Simulation summary

scission of surface-bound Al(C2H5)3Cl into surface-bound Al(C2H5)2Cl and C2H5 on the Al/Ni termination of NiAl(110) was studied in harmonic transition-state theory on RPBE//rev-vdW-DF2, where its log10 k_fwd (s⁻¹) at 200 °C equals 9.4, its log10 k_fwd (s⁻¹) at 300 °C equals 10.1, its log10 k_fwd (s⁻¹) at 400 °C equals 10.6 and its log10 of the reverse rate constant in s⁻¹ at 300 °C, per site at unit coverages equals 5.3.
Within HSE06 ΔSCF on r²SCAN+rVV10 geometries, an F atom (bonded to Si of the surface; F-surface Si 1.58 Å) of reacted NF3 (split into FNO (with O from the slab, with no bond to the surface) and 2 × F (on Si)) on dehydrated amorphous SiO2 surface exposing strained silicon atoms and bearing 1.4 free OH groups per square nanometer (surface coverage 0.69 nm⁻²) (remark: not checked against measurements; one small patch, and a learned potential made the glass; the surface is metastable, as it has a lower form; other products may be lower) is found to have a ΔE_B(F 1s) relative to N-bonded F in NF3 gas of -2.33 eV.
An O atom (neighbours Ga at 1.89 Å (which has 4 O), Zn at 2.08 Å (4 O), In at 2.14 Å (6 O), In at 2.40 Å (6 O)) in a-InGaZnO (In:Ga:Zn = 4:1:1) (no defects, quench #3) was studied in HSE06 ΔSCF on r²SCAN geometries (remark: not checked against measurements; a learned potential made the glass), where its XPS chemical shift ΔE_b of the O 1s level relative to its mean in the defect-free film equals 0.88 eV.
An F atom (bonded to Mo, and to Ru of the surface; F-Mo 2.10 Å, F-surface Ru 2.19 Å; one of 2 alike) of intact adsorbed MoF6 on clean Ru(0001) (surface coverage 0.99 nm⁻²) was studied in RPBE ΔSCF on r²SCAN+rVV10 geometries (remark: its lab check passed, but had no case like this; at best metastable, as a reacted form is lower), where its F 1s binding energy (referenced to the Fermi level, calibrated to one measured line) equals 683.24 eV.
interstitial O in a stack of monoclinic HfO2(001) sandwiched between TiN(111) electrodes (in the electrode, 3.5 Å from interface 1, 6.3×10¹³ cm⁻²) was studied in LAK (remark: one site in one model; the defect moves or rebonds away from this site; only metastable here; not checked against measurements), where its E_f at the electrode's E_F (O2 molecule reference) equals 0.12 eV.
Within RPBE ΔSCF on r²SCAN+rVV10 geometries, a surface Mo atom (bonded to 10 Mo, and to Al of the adsorbate; level with the adsorbate-free surface's top heavy atom; one of 3 alike) beside reacted AlHMe2 (split into CH3Al (on Mo), H (on Mo) and CH3 (on Mo)) on clean Mo(110) (surface coverage 0.89 nm⁻²) (remark: its lab check passed, but had no case like this; other products may be lower) is found to have a Mo 3d5/2 binding energy (referenced to the Fermi level, calibrated to one measured line) of 227.54 eV and a Mo 3d5/2 core-level shift with respect to the substrate line of -0.36 eV.
Within detailed balance with unit sticking on optB88-vdW//rev-vdW-DF2, WOI2 adspecies on the Si termination of tetragonal WSi2(112) (remark: the same calculation in rev-vdW-DF2 missed its lab check on binding energies; the surface itself rearranges; some starts fell apart, so it may be short-lived) is found to have a log10 of the thermal desorption rate constant k_des in s⁻¹ at 200 °C of -29.0, a log10 of the thermal desorption rate constant k_des in s⁻¹ at 300 °C of -20.6 and a log10 of the thermal desorption rate constant k_des in s⁻¹ at 400 °C of -14.7.
Within r²SCAN+rVV10, the reaction SiHCl3 → SiHCl2* + Cl* (opening one of the surface's Si-Si bonds) on Si(100)-(2×1), with one H on each dimer atom (1.18 nm² cell) is found to have a Si-Si separation at the saddle point (bond formed in the reaction) of 3.03 Å, a d_TS(Cl–Si) of the bond formed in the reaction of 2.36 Å, a Si–Cl separation at the saddle point for the bond that breaks of 2.15 Å, a Si-Si separation in the transition state, bond broken in the reaction of 3.31 Å and a lower bound for the imaginary normal-mode frequency of the first-order saddle point of 167 1/cm.
the gas-phase reaction Si(nPr)F3 → SiHF3 + propene was studied in ωB97M-V//PBE0-D3(BJ) (remark: not checked against measurements), where its H_TS − H_reactants at 298 K, single step equals 325.9 kJ mol⁻¹, its Gibbs free energy of activation at 298 K and 1 bar (one step) equals 327 kJ mol⁻¹, its Gibbs free energy of activation at 500 K and 1 bar (one step) equals 328 kJ mol⁻¹ and its Gibbs free energy of activation at 700 K and 1 bar (one step) equals 328 kJ mol⁻¹.
Within r²SCAN+rVV10, magnesium-doped ZrO2 in the polar Pca2_1 phase, Mg on 3.12% of cation sites with compensating V_O on 1.56% of O sites (single-domain (111) epitaxial film at -3% in-plane biaxial strain, single Zr31MgO63 SQS, 1 ∥ long axis, 3 ∥ polarization defined relative to the fluorite phase) is found to have a clamped-ion e33 of 0.62 C/m², an internal-strain part of the piezoelectric stress constant e33 of -3.26 C/m² and a clamped-ion elastic modulus C33 of 447 GPa.
Within RPBE, Se diffusion in bulk fcc Ag (remark: the same calculation in r2SCAN missed its lab check) is found to have an energy difference between substitutional Se and the most stable state of Se there of 0.00 eV and an energy of the Se–vacancy pair on the Ag lattice sites above the Se ground-state configuration there of 0.46 eV.
the gas-phase reaction Al(Me-amd)(CH3)2 → AlH(CH3)2 + CH3NC(CH3)NCH2 (Me-amd: N,N'-dimethylacetamidinate) was studied in CCSD(T)//ωB97M-V (remark: the same calculation in ωB97M-V missed its lab check on main-group barriers; the saddle lies below the separated products; a bond opens before this saddle, over an unknown barrier), where its transition-state enthalpy relative to reactants at 298 K, one step equals 200.9 kJ mol⁻¹.
the gas-phase reaction In(hfac)3 → In(hfac)2 + hfac (hfac: hexafluoroacetylacetonato) was studied in PBE0-D3(BJ), where its d_reactant(In-O), leaving ligand equals 2.141 Å, its total Wiberg-Mayer bond index to the leaving ligand equals 0.79, its Bader charge of the leaving ligand in the reactant equals -0.71 e and its bond snapping energy (electronic, unrelaxed fragments) equals 433 kJ mol⁻¹.
Within r²SCAN+rVV10, InCl3 adsorbed at the bare (010) face of β-Ga2O3 (molecular adsorption, coverage 0.73 nm⁻²) (remark: partly dissociated, with a bond stretched by over 18%; the surface is metastable, as it has a lower form; a bond of the surface opens) is found to have a minimum Cl-Ga distance between adsorbate Cl and surface Ga of 2.24 Å, a minimum In-O distance between adsorbate In and surface O of 2.05 Å and a largest Δr(In–Cl) upon adsorption of 0.427 Å.
The band of the symmetric N-H stretch of NH2 bonded to Si (one mode per cell) at the reacting site after the step Mo(CO)6 → Mo(CO)5* + CO on β-Si3N4(0001) with 6.0 NH2 and 6.0 NH per nm² (1.5 nm² cell) was studied in r²SCAN+rVV10 (remark: such values missed their lab check in r2SCAN+rVV10; the product may have lower forms), where its harmonic normal-mode frequency equals 3496 1/cm, its Morse-corrected vibrational frequency equals 3338 1/cm and its harmonic frequency of the deuterated isotopologue (D replacing H) equals 2529 1/cm.
Within r²SCAN ΔSCF, an O atom (neighbours Ga at 1.81 Å (which has 4 O), Ga at 1.85 Å (4 O), Zn at 1.93 Å (4 O)) in amorphous gallium-zinc oxide (2:1 Ga:Zn) (no defects, quench #1) (remark: not checked against measurements; a learned potential made the glass) is found to have a XPS chemical shift ΔE_b of the O 1s level relative to its mean in the defect-free film of 0.25 eV.
cyclo[CH2CH2CH2CHCH](ads) on NiSi2(111), Si-terminated was studied in r²SCAN+rVV10//rev-vdW-DF2 (remark: the same calculation in rev-vdW-DF2 missed its lab check on binding energies), where its ΔG_ads (harmonic approximation, 200 °C, 10 Pa) equals 0.03 eV, its ΔG_ads (harmonic approximation, 300 °C, 10 Pa) equals 0.31 eV and its ΔG_ads (harmonic approximation, 400 °C, 10 Pa) equals 0.60 eV.
An O atom (bonded to 1 Ga and 3 Zn; 2.95 Å from the defect) at an O vacancy (charge 0; the missing O was bonded to 1 In, 1 Ga and 2 Zn; nearest metals Zn at 1.5 Å, Ga at 2.0 Å, Zn at 2.3 Å, In at 2.9 Å and Ga at 3.3 Å) in amorphous InGaZnO4 was studied in DFT-r2SCAN (remark: such values missed their lab check; a learned potential made the glass), where its ¹⁷O quadrupolar coupling constant C_Q equals 2.49 MHz and its η_Q equals 0.46.
Within r²SCAN + T-matrix and Boltzmann transport, a Se_C center in 3C-carborundum (q = +1, S = 1/2, no scattering by free electrons or holes) (remark: this method missed its lab check on dopants that give free carriers; the defect's scattering is probably a little low; leaves out scattering by the defect's spin or reorientation; may not be converged in the phonon mesh; rough, as it's largely extrapolated to long waves; sensitive to a small gap between the defect's levels) is found to have a phonon heat conductivity for 1 × 10²¹ defects per cubic centimeter at room temperature of 85.3 W/(m K).
a free-standing (-111) film of 6 cation layers cut from monoclinic (P21/c) HfO2 (bare, doped with 1 Be for Hf and 1 O vacancy per 44 Å² cell, dopants in the middle layers) was studied in one-shot HSE06 on r²SCAN+rVV10 orbitals and geometries (remark: not checked against measurements; the k-mesh can miss a band edge), where its IE (higher-E_vac face) equals 7.55 eV, its ionisation energy on the lower-vacuum-level side equals 7.16 eV, its E_vac − E_CBM at the surface with the higher vacuum level equals 2.90 eV, its electron affinity (E_vac − E_C), lower-E_vac surface equals 2.51 eV and its calculated band gap (counting any surface states) equals 4.65 eV.
[Ir(cyclo-CCHCHCHCH)(C2H4)2] adsorbed on the (111) surface of iridium was studied in rev-vdW-DF2, where its shortest iridium-iridium bond from adsorbate to surface equals 2.58 Å, its nearest surface Ir distance from adsorbate C equals 2.13 Å, its maximum Ir-C bond length within the adsorbate equals 2.21 Å and its maximum C-C bond length within the adsorbate equals 1.50 Å.
Within RPBE//rev-vdW-DF2, SiClOC(CH3)(CHC(CH3)(O))(a) → acac(a) + SiCl(a) on NiSi (111) with Ni/Si termination (acac: acetylacetonate) (remark: not checked against measurements) is found to have a surface reaction energy ΔE, each adsorbate in its own cell of -0.69 eV.
substitutional hydrogen on an oxygen site, H_O, in amorphous indium gallium zinc oxide (In:Ga:Zn = 1:1:2) (total charge -1, r(H–Zn) = 1.72 Å, r(H–In) = 2.02 Å, r(H···O) = 2.49 Å to the nearest O) was studied in DFT-r2SCAN (remark: a learned potential made the glass; this method's wavenumbers just missed their lab check), where its maximum harmonic vibrational wavenumber of H equals 1299 1/cm and its Bader charge of H equals -0.46 e.
Ti on Hf's site next to a vacancy of O in monoclinic HfO2 (P21/c) (charge -2, spin 1, on the O site with 4 Hf at a mean 2.20 Å, about C1 symmetry, nucleus: O with 2 Hf at 1.98 to 2.04 Å and 1 Ti at 2.17 Å, 2.17 Å from the atom with the most spin) was studied in PBEsol on HSE06 geometries, where its Fermi contact hyperfine coupling a_iso of ¹⁷O equals 2.86 MHz, its ¹⁷O anisotropic HFCC A_aniso (A∥ = A_iso + 2A_aniso) equals -0.70 MHz and its spin-up minus spin-down electron count in the atom's Voronoi cell equals 0.034 electrons.